First-principles data

free-standing ZrO2 slab (parent phase: polar orthorhombic Pca21, orientation: (101), cation layers: 6), polar axis ∥ c, adsorbate-free
functional: r2SCAN+rVV10
remark: not checked against measurements; it may have no barrier to the lower form; only metastable
average Bader charge per cation in cation layer 1 from the P+ surface: 2.59 e
average Bader charge per cation in cation layer 2 from the P+ surface: 2.66 e
average Bader charge per cation in cation layer 3 from the P+ surface: 2.68 e
average Bader charge per cation in cation layer 4 from the P+ surface: 2.69 e
average Bader charge per cation in cation layer 5 from the P+ surface: 2.67 e
average Bader charge per cation in cation layer 6 from the P+ surface: 2.60 e

I41/amd TiO2 (anatase) as a freestanding (001) slab 6 cation layers thick, 6 adsorbed H2O per face in a 2×2 cell (57 Å²)
functional: r2SCAN+rVV10
remark: not checked against measurements; some molecules are loosely bound and turn easily; sensitive to the arrangement of H
mean Bader charge of the cations in cation layer 1 from the higher-vacuum-level face: 2.36 e
mean Bader charge of the cations in cation layer 2 from the higher-vacuum-level face: 2.36 e
mean Bader charge of the cations in cation layer 3 from the higher-vacuum-level face: 2.36 e
mean Bader charge of the cations in cation layer 4 from the higher-vacuum-level face: 2.36 e
mean Bader charge of the cations in cation layer 5 from the higher-vacuum-level face: 2.36 e
mean Bader charge of the cations in cation layer 6 from the higher-vacuum-level face: 2.36 e

a free-standing (100) film of 6 cation layers cut from monoclinic (P21/c) HfO2, with 1 × (O replaced by NH) on each face per 27 Å² cell
functional: r2SCAN+rVV10
remark: not checked against measurements
average net cation charge from Bader analysis in cation layer 1 from the surface, mean of both surfaces: 2.51 e
average net cation charge from Bader analysis in cation layer 2 from the surface, mean of both surfaces: 2.60 e
average net cation charge from Bader analysis in cation layer 3 from the surface, mean of both surfaces: 2.65 e

substrate-free film of 5 cation layers cut parallel to (10-10) from a wurtzite-type GaN crystal (P63mc), unpassivated
functional: r2SCAN+rVV10
remark: not checked against measurements
average net cation charge from Bader analysis in cation layer 1 from the surface, mean of both surfaces: 1.57 e
average net cation charge from Bader analysis in cation layer 2 from the surface, mean of both surfaces: 1.61 e
average net cation charge from Bader analysis in cation layer 3 from the surface, mean of both surfaces: 1.62 e

substrate-free film of 10 cation layers cut parallel to (11-20) from a wurtzite-type AlN crystal (P63mc), 4 H2O adsorbed on each surface per 27 Å² cell
functional: r2SCAN+rVV10
remark: not checked against measurements
average net cation charge from Bader analysis in cation layer 1 from the surface, mean of both surfaces: 2.46 e
average net cation charge from Bader analysis in cation layer 2 from the surface, mean of both surfaces: 2.42 e
average net cation charge from Bader analysis in cation layer 3 from the surface, mean of both surfaces: 2.42 e
average net cation charge from Bader analysis in cation layer 4 from the surface, mean of both surfaces: 2.42 e
average net cation charge from Bader analysis in cation layer 5 from the surface, mean of both surfaces: 2.42 e

free-standing (01-11) film of 6 cation layers cut from hexagonal (P-3m1) La2O3, indices referred to a 3.9 × 3.9 × 6.1 Å cell, in-plane lattice parameters optimized, as-cut areas used, clean surfaces
functional: r2SCAN+rVV10
remark: not checked against measurements
average net cation charge from Bader analysis in cation layer 1 from the surface, mean of both surfaces: 2.07 e
average net cation charge from Bader analysis in cation layer 2 from the surface, mean of both surfaces: 2.08 e
average net cation charge from Bader analysis in cation layer 3 from the surface, mean of both surfaces: 2.07 e

free-standing (-111) slab of monoclinic (P21/c) Hf0.5Zr0.5O2 with 5 cation layers, alternating planes of hafnium and zirconium, uptake of 6 H2O per 44 Å² cell on each face
functional: r2SCAN+rVV10
remark: not checked against measurements; some molecules are loosely bound and turn easily; sensitive to the arrangement of H
mean Bader charge of the cations in cation layer 1 from the higher-vacuum-level face: 2.67 e
mean Bader charge of the cations in cation layer 2 from the higher-vacuum-level face: 2.66 e
mean Bader charge of the cations in cation layer 3 from the higher-vacuum-level face: 2.67 e
mean Bader charge of the cations in cation layer 4 from the higher-vacuum-level face: 2.66 e
mean Bader charge of the cations in cation layer 5 from the higher-vacuum-level face: 2.67 e

a free-standing (110) film of 10 cation layers cut from rock salt (Fm-3m) MgO, bare
functional: r2SCAN+rVV10
remark: not checked against measurements
average net cation charge from Bader analysis in cation layer 1 from the surface, mean of both surfaces: 1.65 e
average net cation charge from Bader analysis in cation layer 2 from the surface, mean of both surfaces: 1.66 e
average net cation charge from Bader analysis in cation layer 3 from the surface, mean of both surfaces: 1.67 e
average net cation charge from Bader analysis in cation layer 4 from the surface, mean of both surfaces: 1.67 e
average net cation charge from Bader analysis in cation layer 5 from the surface, mean of both surfaces: 1.67 e

substrate-free film of 5 cation layers cut parallel to (11-20) from a wurtzite-type ZnO crystal (P63mc), unpassivated
functional: r2SCAN+rVV10
remark: not checked against measurements
average net cation charge from Bader analysis in cation layer 1 from the surface, mean of both surfaces: 1.22 e
average net cation charge from Bader analysis in cation layer 2 from the surface, mean of both surfaces: 1.26 e
average net cation charge from Bader analysis in cation layer 3 from the surface, mean of both surfaces: 1.26 e